DFT results

The (111) face of barium boride (BaB6) [Pm-3m, no. 221] (top layer 3 B, then Ba) was studied in r2SCAN meta-GGA, where its outer atoms move out from slab middle (B) equals -0.26 Å. Within r2SCAN meta-GGA, the (110) face of W [Pm-3n, no. 223] (top layer half a plane of W, then W) is found to have an outer atoms move out from slab middle (W) of -0.25 Å. The (10-10) face of hexagonal perovskite Ba3MgRu2O9 (top layer half a plane of Ba2Mg2, then O) was studied in r2SCAN meta-GGA, where its outer atoms move out from slab middle (Ba) equals -0.18 Å and its outer atoms move out from slab middle (Mg) equals -0.45 Å. The (101) face of lutetium iron silicide (LuFe2Si2) [I4/mmm, no. 139] (top layer half a plane of Lu, then Fe) was studied in r2SCAN meta-GGA, where its outer atoms move out from slab middle (Lu) equals -0.29 Å. Within r2SCAN+U, the (010) face of BaMnP2O7 [P-1, no. 2] (top layer 2 O, then Mn) is found to have an outer atoms move out from slab middle (O) of -0.09 Å. The (001) face of ordered TiCoIrGa0.5Al0.5 [P-4m2, no. 115] (top layer half a plane of TiGa, then CoIr) was studied in r2SCAN meta-GGA, where its outer atoms move out from slab middle (Ti) equals -0.19 Å and its outer atoms move out from slab middle (Ga) equals -0.13 Å. Within r2SCAN meta-GGA, the (110) face of sulvanite (Cu3VS4) (top layer half a plane of Cu, then S) is found to have an outer atoms move out from slab middle (Cu) of -0.30 Å. Within r2SCAN meta-GGA, the (100) surface of Gd2AlGe2 [C2/c] (ending in half a plane of Al over Ge) is found to have an outer atoms move out from slab middle (Al) of -0.41 Å. Within r2SCAN meta-GGA, the (010) face of wurtzite-derived Zn3MoN4 (top layer Zn2N2, then ZnMoN) is found to have an outer atoms move out from slab middle (N) of -0.04 Å and an outer atoms move out from slab middle (Zn) of -0.31 Å. Within r2SCAN meta-GGA, the (100) face of yttrium ruthenium silicide (YRuSi) [Pnma, no. 62] (top layer Y, then Ru) is found to have an outer atoms move out from slab middle (Y) of -0.17 Å. Within r2SCAN meta-GGA, the (201) surface of Sc4BS3 [Cmmm] (ending in Sc over Sc2BS3) is found to have an outer atoms move out from slab middle (Sc) of -0.26 Å. Within r2SCAN meta-GGA, the (010) surface of V2FePt3 [Cmmm] (ending in VPt over FePt) is found to have an outer atoms move out from slab middle (V) of 0.03 Å and an outer atoms move out from slab middle (Pt) of -0.05 Å. The (0001) surface of LaAl2Ge2 [P-3m1] (ending in Al over Ge) was studied in r2SCAN meta-GGA, where its outer atoms move out from slab middle (Al) equals -0.16 Å. The (0001) face of rubidium terbium selenide (RbTbSe2) [R-3m, no. 166] (top layer half a plane of Rb, then Se) was studied in r2SCAN+rVV10 (remark: The ionisation energy lies outside the usual range, so it may be wrong), where its outer atoms move out from slab middle (Rb) equals -0.33 Å. Within r2SCAN meta-GGA, the (100) face of monoclinic PdSe2 (top layer Se, then Pd) is found to have an outer atoms move out from slab middle (Se) of -0.13 Å. Within r2SCAN meta-GGA, the (100) face of intermetallic HoCu4Cd [F-43m, no. 216] (top layer half a plane of Ho, then 2 Cu) is found to have an outer atoms move out from slab middle (Ho) of -0.23 Å. The (11-20) face of vanadium iron aluminum silicide (VFe4AlSi2) [R-3m, no. 166] (top layer VFe4AlSi2, then VFe4AlSi2) was studied in r2SCAN meta-GGA, where its outer atoms move out from slab middle (Fe) equals -0.05 Å, its outer atoms move out from slab middle (Si) equals 0.01 Å, its outer atoms move out from slab middle (V) equals 0.00 Å and its outer atoms move out from slab middle (Al) equals 0.14 Å. The (011) surface of SrGa2Te4 [Cccm] (ending in 2 Te over SrGa2) was studied in r2SCAN+rVV10, where its outer atoms move out from slab middle (Te) equals 0.11 Å. The (110) face of copper indium sulfide (CuIn5S8) [F-43m, no. 216] (top layer half a plane of In2S4, then CuIn3S4) was studied in r2SCAN meta-GGA, where its outer atoms move out from slab middle (In) equals -0.39 Å. Within r2SCAN meta-GGA, the (0001) face of CaAl2As2O7 [R32, no. 155] (top layer half a plane of Ca, then 3 O) is found to have an outer atoms move out from slab middle (Ca) of -0.86 Å. The (110) surface of LaZn2 [Imma] (ending in Zn over La) was studied in r2SCAN meta-GGA, where its outer atoms move out from slab middle (Zn) equals -0.31 Å. The (110) face of Ni2SiO4 [Pnma, no. 62] (top layer half a plane of Ni, then 2 O, SiO, O, Ni, half a plane of Ni and Ni) was studied in r2SCAN+U, where its outer atoms move out from slab middle (Ni) equals -0.19 Å. Within r2SCAN meta-GGA, the (100) face of KNaEuNbO5 [P4/nmm, no. 129] (top layer 2 O, then KNaEuNbO) is found to have an outer atoms move out from slab middle (O) of -0.13 Å. The (001) face of terbium copper sulfide (TbCuS2) [P21/c, no. 14] (top layer half a plane of S, then Cu) was studied in r2SCAN meta-GGA, where its outer atoms move out from slab middle (S) equals -0.05 Å. The (110) face of B2 RuGa [Pm-3m, no. 221] (top layer RuGa, then RuGa) was studied in r2SCAN meta-GGA, where its outer atoms move out from slab middle (Ru) equals -0.07 Å and its outer atoms move out from slab middle (Ga) equals 0.06 Å. The (010) surface of Y2TiVO6 [P21/c] (ending in O over O and Y) was studied in r2SCAN+U, where its outer atoms move out from slab middle (O) equals -0.26 Å. The (110) face of rubidium tungsten bromide (Rb2WBr6) [C2/m, no. 12] (top layer RbBr3, then W) was studied in r2SCAN+U+rVV10, where its outer atoms move out from slab middle (Br) equals 0.02 Å and its outer atoms move out from slab middle (Rb) equals -0.24 Å. The (100) face of Mg [I4/mmm, no. 139] (top layer half a plane of Mg, then Mg) was studied in r2SCAN meta-GGA, where its outer atoms move out from slab middle (Mg) equals -0.21 Å. Within r2SCAN meta-GGA, the (10-1) face of gadolinium phosphide (GdP5) [P21/m, no. 11] (top layer P, then GdP2) is found to have an outer atoms move out from slab middle (P) of 0.24 Å. The (001) face of magnesium hafnium oxide (MgHf2O5) [Cmcm, no. 63] (top layer half a plane of MgO, then O) was studied in r2SCAN meta-GGA, where its outer atoms move out from slab middle (Mg) equals -0.23 Å and its outer atoms move out from slab middle (O) equals -0.13 Å. The (100) face of Ag2Te4O11 [P-1, no. 2] (top layer O (out of AgTeO4), then half a plane of Ag2Te2, O, O, AgTeO3 (out of AgTeO4) and 3 O) was studied in r2SCAN meta-GGA, where its outer atoms move out from slab middle (O) equals -0.48 Å. Within r2SCAN meta-GGA, the (111) face of copper niobium fluoride (CuNbF6) [Fm-3m, no. 225] (top layer half a plane of Cu, then 3 F) is found to have an outer atoms move out from slab middle (Cu) of -1.30 Å.